First-principles data

tetragonal YBi2O4F [P4/mmm]
functional: DFT (r2SCAN)
volume: 15 Å³/atom

trigonal CuInS2 (copper indium disulfide) [P3m1]
functional: DFT (r2SCAN)
shear modulus of elasticity: 21.3 GPa
tensile modulus: 57.7 GPa
negative ratio of transverse to axial strain: 0.36
mass density: 4.73 g/cm3
hydrostatic bulk modulus: 67.6 GPa
universal anisotropy index A^U: 0.97
lab value: CuInS2 (chalcopyrite, I-42d): density = 4.75 g/cm³, bulk modulus = 71.1 GPa

C17H14Cl2O4 [P-1]
functional: r²SCAN+rVV10 shifted to the HSE06 gap
refractive index at 33° from [001] at a wavelength of 589 nm: 1.68
RI at 589 nm (vibration direction 27° from a): 1.76
n (λ = 589 nm, E at 27° to b): 1.85

orthorhombic K2Mg3SiP4 [C222]
functional: DFT (r2SCAN)
heat of formation: -0.7 eV/atom